## hydroxylated monoclinic HfO2(-111), with 2.3 terminal OH and 2.3 bridging OH per nm², C atom (bonded to 2 H, N and C; one of 2 alike) of intact adsorbed SiH3(NEt2), coverage 0.76 per nm²
HSE06 ΔSCF on r2SCAN+rVV10 geometries results
remark: its lab check passed, but had no case like this
C 1s binding energy (referenced to the vacuum level of the adsorbate-free surface, calibrated to one measured line): 289.86 eV

## amorphous indium-gallium oxide (1:5 In:Ga), O atom (bonded to 1 In and 2 Ga; to 3 Ga without the defect; 2.73 Å from the defect) at an O vacancy holding one H (charge +1; as H on metal; the missing O was bonded to 1 In and 2 Ga; nearest metals Ga at 1.8 Å, In at 2.3 Å, Ga at 3.0 Å, Ga at 3.6 Å and Ga at 3.7 Å)
r²SCAN results
remark: not checked against measurements; a learned potential made the glass; includes a lasting rearrangement of the glass; without the cell's charged background, about 0.2 eV higher per unit of positive charge; with the core hole its sign may differ
O 1s XPS binding energy shift (initial-state approximation) referenced to the mean of all O sites in the defect-free film: 0.27 eV
initial-state contribution to the O 1s binding energy shift, referenced to the same atom with no defect present: -0.13 eV

## pristine Ta(110) surface, reaction SiHMe3 → SiMe3* + H* (dissociative adsorption), 1.23 nm² slab cell
r2SCAN+rVV10 results
zero-point vibrational energy (ZPVE) correction to the reaction energy of the product relative to the separated reactants: -0.04 eV

## a shorted capacitor of polar (Pca21) Hf0.5Zr0.5O2 (111) between Pt(111) electrodes, 6 cation planes thick, ordered alloy, fcc Pt strained to fit the film, abrupt single-domain model, polarization counted from cubic fluorite, with W in place of all the outermost cations and 1 O added for each outermost cation at its top interface, polarized toward the top interface
RPBE on r2SCAN+rVV10 geometries results
remark: not checked against measurements; an electrode reconstructed; the film became distorted at an interface
through-thickness electric field in the film (positive along P, negative against it): -2.8 MV/cm

## a Ge dangling bond (backed by two Ge and one O) with added Cl near the interface of Al2O3 on Ge(001), 0.2 Å into the Ge from interface 2, the lower (001) face of Ge against Al2O3
HSE06 results
remark: one site in one model
spin-only total magnetic moment of the supercell, charge state -1: 1 Bohr magnetons
length of the shortest bond formed by the Cl atom, with Ge, charge state -1: 2.311 angstrom
IAO charge of the Cl atom, charge state -1: -0.24 e
peak single-atom spin from Hirshfeld population analysis, on Ge, in the -1 charge state: 0.32 Bohr magnetons

## α-quartz SiO$_2$, Hf$_{\mathrm{Si}}$-Mg$_{\mathrm{Si}}$ complex, lowest-energy configuration for each charge state
HSE06 results
remark: depends on the cell's size; not checked against measurements
Ω$_{rel}$ for q = -1 with E$_F$ at the valence-band maximum: 31.7 Å^3
relaxation volume in charge state -1 with the Fermi level at the conduction band minimum: 14.8 Å^3

## Al$_2$O$_3$(1$\bar{1}$02) (α phase), fluorinated, with 8.2/nm² terminal and 8.2/nm² bridging F, surface F atom (bonded to Al, and to Hf of the adsorbate; 0.1 Å below the adsorbate-free surface's top heavy atom; F-Al 1.75 Å, F-adsorbate Hf 2.12 Å) beside reacted HfCl4 (split into Cl3Hf (on F) and Cl (on Al)), areal coverage of 0.82 per square nanometer
HSE06 ΔSCF on r2SCAN+rVV10 geometries results
remark: its lab check passed, but had no case like this; the surface is metastable, as it has a lower form; other products may be lower
F 1s binding energy (referenced to the vacuum level of the adsorbate-free surface, calibrated to one measured line): 695.87 eV

## amorphous mixed oxide of indium, gallium and zinc in the atomic proportions 1:3:2, O atom (bonded to 2 In and 1 Zn at 1.86 to 2.09 Å), melt-quench model no. 6, without defects
r2SCAN with semicore states results
remark: such values missed their lab check; a learned potential made the glass
NQCC C_Q for ¹⁷O: 4.25 MHz

## neutral hydrolysis of the Zr–N bond of Zr(OH)$_3$-NH$_2$ (a model cluster for the oxidized zirconium nitride surface) in water, hydrolysis in pure water, 3 additional explicit water molecules
ωB97M-V/SMD//B3LYP-D4 results
remark: this method missed its lab check; includes the metal's uptake of water; the metal may hold too few waters
Gibbs free energy change from the separated reactants to the product complex at 25 °C: -93.2 kJ mol⁻¹

## gas-phase dissociative ionization e⁻ + ZnCl2(SMe2) → ZnCl2 + Me2S⁺ + 2 e⁻
CCSD(T)//ωB97X-D3(BJ) results
remark: not checked against measurements
thermodynamic threshold energy at 0 K: 9.42 eV

## gaseous Zr(OMe)3, name: trimethoxozirconium
binary-encounter-Bethe (BEB) theory on G0W0 levels//ωB97X-D3(BJ) results
remark: not checked against measurements
electron-impact ionisation rate coefficient for Maxwellian electrons at kT = 2 eV: 1.4e-15 m³/s
electron-impact ionisation rate coefficient for Maxwellian electrons at kT = 3 eV: 6.9e-15 m³/s
electron-impact ionisation rate coefficient for Maxwellian electrons at kT = 5 eV: 3.3e-14 m³/s
electron-impact ionisation rate coefficient for Maxwellian electrons at kT = 10 eV: 1.5e-13 m³/s

## the reaction HCOOH* → HCO* + OH* on Ru(0001) precovered with 1.3 hfac per nm², 1.59 nm² cell, hfac: hexafluoroacetylacetonate
optB88-vdW//rev-vdW-DF2 results
remark: the same calculation in rev-vdW-DF2 missed its lab check on clean surfaces' barriers
activation barrier for the back reaction starting from separately adsorbed products: 0.75 eV

## outward diffusion of H at the Si-terminated Mo3Si(110) surface, the most weakly bound atom of an adsorbed layer of 10.3 H atoms/nm² (7 per cell), with the others left on the surface, from its most stable site 2.15 to 4.3 Å deep to that up to 2.15 Å deep, no tunneling
r2SCAN+rVV10 + harmonic transition-state theory on rescaled rev-vdW-DF2 geometries and vibrations results
remark: not checked against measurements
log10 k (k in s⁻¹) at 200 °C: 9.9
log10 k (k in s⁻¹) at 300 °C: 10.5
log10 k (k in s⁻¹) at 400 °C: 10.9

## aqueous cleavage of the Si-As bond of SiF3-AsH2 (a cluster model of arsenic-doped silicon) by HF, 3 extra explicit H2O, [etchant] = 1 M, associative pathway
DLPNO-CCSD(T)/CBS//B3LYP-D4 plus ωB97M-V/SMD solvation results
remark: this method missed its lab check; in ωB97M-V/SMD it lies below a neighboring minimum, so is no barrier from that side
first transition-state free energy with respect to infinitely separated reactants (silicon–fluorine bond formation and hydrogen transfer, 25 °C): 42.2 kJ mol⁻¹

## Ge in Fd$\bar{3}$m, #227, ordered Al-for-Ge substitution (1 per 16 Ge sites), charge-neutral Ge$_{15}$Al cell with F$\bar{4}$3m symmetry, sheared on the (111) plane in the [11$\bar{2}$] direction, remaining stresses relaxed to zero
r²SCAN results
stored elastic energy under 21% shear deformation: 98.7 meV per atom
stored elastic energy under 24.5% shear deformation: 129.3 meV per atom
stored elastic energy under 28% shear deformation: 161.0 meV per atom
stored elastic energy under 31.5% shear deformation: 193.0 meV per atom
stored elastic energy under 35% shear deformation: 224.8 meV per atom

## alpha-TeO2 in P41212, interstitial Ag
HSE06 results
remark: a lower state may be missing; a charge may not be stable; the carriers may be the host's own; this method missed its lab check
upper limit of the stable charge-state range: 3 e

## amorphous gallium-zinc oxide (1:5 Ga:Zn), O atom (bonded to 2 Ga and 1 Zn at 1.83 to 2.02 Å), melt-quench model no. 4, without defects
LAK on r2SCAN geometries results
remark: such values missed their lab check; a learned potential made the glass; the sign means little, as η is near 1
NQCC C_Q for ¹⁷O: -4.48 MHz

## HfSiO$_4$ in I4$_1$/amd, #141, P$_{\mathrm{Si}}$-Si$_{\mathrm{Hf}}$ complex, charge 0, spin 1/2, about C1 symmetry, nucleus: Si with 3 O at 1.75 to 1.78 Å, part of the defect and with the most spin
PBEsol on HSE06 geometries results
∫(ρ↑ − ρ↓) dV over the atom's Voronoi cell: 0.572 electrons

## wurtzite AlN in P6$_3$mc, #186, Zr$_{\mathrm{Al}}$-H$_{\mathrm{i}}$ complex, charge +1, spin 1/2, about Cs symmetry, nucleus: Zr with 5 N at 2.04 to 2.90 Å and 1 H at 2.09 Å, part of the defect, 2.09 Å from the atom with the most spin
r2SCAN on HSE06 geometries results
remark: this charge is never the stable one
∫(ρ↑ − ρ↓) dV over the atom's Voronoi cell: 0.018 electrons

## cubic SrTiO3 (Pm-3m) with Mo on 12.5% of the Ti sites (2.1×10²¹ cm⁻³), periodic array of neutral dopants, at the undoped r2SCAN lattice, no spin-orbit coupling
LAK on r2SCAN geometries results
remark: not checked against measurements
calculated host E$_g$ without dopants: 2.488 eV

## gas-phase ligand exchange MoO2(acac)2 + SiH2I2 → MoO2(acac)I + SiH2IOC(CH3)(CHC(CH3)(O)), acac: acetylacetonate
ωB97M-V//ωB97X-D3(BJ) results
remark: not checked against measurements
heat of reaction ΔH at 298 K: 18.3 kJ mol⁻¹
molar Gibbs energy change on reaction at 100 °C and a pressure of 1 bar: 9.4 kJ mol⁻¹
molar Gibbs energy change on reaction at 200 °C and a pressure of 1 bar: 7.2 kJ mol⁻¹
molar Gibbs energy change on reaction at 300 °C and a pressure of 1 bar: 5.0 kJ mol⁻¹
molar Gibbs energy change on reaction at 400 °C and a pressure of 1 bar: 2.8 kJ mol⁻¹

## amorphous In-Ga-Zn oxide (In:Ga:Zn = 1:2:1), O atom (bonded to 1 In, 1 Ga and 1 Zn; 3.10 Å from the defect) at an O vacancy holding two H (charge 0; as two H on metals; the missing O was bonded to 2 Ga and 1 Zn; nearest metals Ga at 1.7 Å, Zn at 2.6 Å, Ga at 2.6 Å, Ga at 3.1 Å and Ga at 3.1 Å)
LAK on r2SCAN geometries results
remark: such values missed their lab check; a learned potential made the glass; includes a lasting rearrangement of the glass
NQCC C_Q for ¹⁷O: 5.23 MHz

## W in Pm$\bar{3}$n, #223, Sn$_{\mathrm{W}}$, most stable of the symmetry-inequivalent sites
r²SCAN results
net Bader charge of tin: -0.29 e
local magnetic moment on Sn: 0 Bohr magnetons
defect relaxation volume: 2.7 Å^3
shortest tin-tungsten distance: 2.87 angstrom

## HfZrO4 in Pc, N on O's site next to N on O's site, polar orthorhombic phase, Hf and Zr in alternate (001) planes, charge -1, spin 1/2, on the O site with 2 Hf and 1 Zr at a mean 2.11 Å and the O site with 2 Hf and 2 Zr at a mean 2.19 Å, about C1 symmetry, nucleus: Zr with 5 O at 2.06 to 2.29 Å and 2 N at 2.09 to 2.21 Å, 2.21 Å from the atom with the most spin
DD-PBE0 on HSE06 geometries results
remark: this charge is never the stable one; the sign means little, as η is near 1
⁹¹Zr nuclear quadrupole coupling constant (NQCC): 23.3 MHz